Calculated properties

Fe$_3$PdP in Pm-3m by r²SCAN (remark: doubtful) => lowest optical phonon frequency at Γ (imaginary shown as negative) -122.0 cm⁻¹
potassium azide in P4/mmm by LDA => CBM effective mass 0.65 mₑ